MgZnTe2 (space group R3m), neutral Te-on-Zn antisite (site 2 of 2), 32-atom cell, from the pure elements by DFT-PBEsol -> defect formation energy 2.33 eV
hexagonal AuSnY (space group P6₃mc, No. 186), neutral Au vacancy, 36-atom supercell, referenced to the pure elements by WC (remark: doubtful: it includes the strain energy of another functional's geometry) -> defect formation energy 1.70 eV
monoclinic InN₂Sc (space group Cm, No. 8), neutral Sc vacancy (site 2 of 3), 36-atom supercell, referenced to the pure elements by r2SCAN+D3(BJ)-ATM (remark: doubtful: it includes the strain energy of another functional's geometry) -> defect formation energy 10.53 eV
tetragonal CuH₃K (space group I4/mcm, No. 140), neutral H vacancy (1-fold site), 30-atom supercell, referenced to the pure elements by DFT-PBE -> defect formation energy 0.20 eV